RS-DDH predicts that Al8PAs5Sb2 [Pm] has a computed widest gap near the Fermi level of 1.549 eV and a computed gap between filled and empty levels of 1.549 eV.
r²SCAN+rVV10 predicts that a (010)-oriented double perovskite LiLa2ReO6 surface (5.7 Å film) has a largest spin moment on one atom of 0.000 μB.
DFT (PBEsol) gives the (11-20) surface of GeSi6C [R3m] (3.7 Å film) a surface energy of 1.0 J/m2.
DFT-LDA gives the point defect Bi_As in chalcopyrite ZnSiAs2 (1 in 16) a computed widest gap near the Fermi level of 0.830 eV and a computed gap between filled and empty levels of 0.830 eV. In the lab, undoped ZnSiAs2 (I-42d) shows a band gap of 1.74 eV.
DFT (r2SCAN) gives the neutral point defect Vac_N (1-fold site) in PbN2S2 [P212121] (40-atom cell, from the pure elements) (remark: doubtful: it includes the strain energy of another functional's geometry) a formation energy of 0.1 eV.
hybrid DFT (HSE06) predicts that the (10-10) facet of Ca-Pd-Al compound Ca2PdAl3 [P63/mmc] (4.8 Å film) has a work function of 3.2 eV.
WC gives V5BGe3 [P63/mcm] a density of states within about 0.4 eV of the Fermi level of 0.744 states/eV per atom.
DFT-LDA gives the (11-20) facet of Co-Cu-In compound CoCuIn3 [P3m1] (4.4 Å film) (remark: doubtful) a density of states within about 0.2 eV of the Fermi level of 0.745 states/eV per atom.
hybrid DFT (HSE06) predicts that Be3HgTe2S2 [Cmm2] has a density of 5.431 g/cm³, a mean distance to the nearest neighbour of 2.295 Å, a lattice constant a of 7.773 Å, a lattice constant b of 7.848 Å, a lattice constant c of 5.484 Å and a mean distance from Te to its 4 nearest neighbours of 2.503 Å.
DFT (PBEsol) gives the (100) surface of Th2NSbO [I-4m2] (12.0 Å film) a surface energy of 1.5 J/m2.
HSE06+D3 gives MgB2F8 [C2/m] (remark: doubtful) a computed band gap of 10.7 eV.
hybrid DFT (HSE06) predicts that Si2SO3 [C2] has a computed band gap of 6.1 eV.
DFT (PBEsol) predicts that Ga2Al5N7 (gallium aluminum nitride) [C2/m] has a bulk modulus of 255 GPa.
HISS predicts that the (010) facet of Pb5Sn2Se7 (lead tin selenide) [C2/m] (13.4 Å film) has a computed band gap of 1.2 eV.
DFT (r2SCAN) predicts that the point defect Cu_In (6-fold site) in Pt-In compound Pt2In3 [P-3m1] (1 in 18) has a density of states within about 0.4 eV of the Fermi level of 0.240 states/eV per atom.
DFT (PBEsol) gives CaNi2In2 [I4/mmm] a volume of 19 Å³/atom.
TM gives Ni2AsPO8 [Imm2] a magnetic moment of 0.2 μB/atom.
DFT (PBEsol) gives the neutral point defect O_i in Mg2Cd4S3Se3 [P3m1] (36-atom cell, from the pure elements) a formation energy of -0.5 eV.
DFT (r2SCAN) predicts that Ba2Ga3Si [Fmmm] has a lattice constant a of 8.669 Å, a lattice constant b of 10.27 Å and a lattice constant c of 15.01 Å.
DFT (PBEsol) predicts that the Pt-Cu-Al compound Pt3CuAl2 [P4/mmm] has a volume of 14 Å³/atom.
DFT-LDA gives the (100) surface of CoVO4 [C2/m] (16.6 Å film) an ionization potential of 7.7 eV.
HSE06+D3 predicts that a sheet of In2GaTeSe2 [Cm] (2 layers) has a mean distance to the nearest neighbour of 2.618 Å, a height between the outermost atoms of 14.12 Å and a mean spacing of the layers of 8.662 Å.
DFT (r2SCAN) predicts that the (001) facet of KInSe (potassium indium selenide) [Cmcm] (13.0 Å film) has an electron affinity of 2.8 eV.
PBEsol+DMFT predicts that vanadium on the Nb site in TaNbC (tantalum niobium carbide) [P3m1] (16.7% V) has a largest lasting moment of a d shell in the paramagnet of 0.138 μB and a largest instantaneous moment of a d shell of 1.795 μB.
DFT (r2SCAN) gives the neutral point defect B_Ga (site 1 of 2) in GaBP2 [P3m1] (32-atom cell, from the pure elements) a formation energy of 0.0 eV.
DFT (r2SCAN) predicts that the point defect Mg_Al (next to 4 As) in Ga5Al2As6Sb [R3m] (1 in 6) has a substitution energy of 0.6 eV.
r²SCAN+rVV10 predicts that the point defect Ta_Au (next to 10 Au and 2 Sn) in Au-Sn compound Au5Sn [R32] (1 in 20) has a density of states within about 0.4 eV of the Fermi level of 0.334 states/eV per atom.
SOGGA gives the (110) surface of Pd2Ni [Immm] (10.8 Å film) a work function of 5.1 eV.
r²SCAN+rVV10 gives the Sc-Pd-Ni-Zn compound Sc4PdNi2Zn [R-3m] (remark: doubtful: it includes the strain energy of another functional's geometry) a formation energy of -0.6 eV/atom.
optB88-vdW predicts that the (110) facet of Fe3Al2B2 (iron aluminum boride) [Cmmm] (14.2 Å film) has a density of states within about 0.2 eV of the Fermi level of 0.663 states/eV per atom, a spin polarisation near the Fermi level of 0.11 % and a largest spin moment on one atom of 1.413 μB.
r²SCAN+rVV10 gives the (110) facet of tetrataenite (NiFe) (7.0 Å film) a work function of 4.7 eV.
DFT (PBEsol) gives the (100) surface of K3InBr4 [I4/mmm] (13.1 Å film) a computed band gap of 2.7 eV.